Computed values

At the DFT-r2SCAN level, Mg₃IrAl₃Si₂ (P6̄2m) shows an average interband ε₂ between 800 and 2500 nm of 17.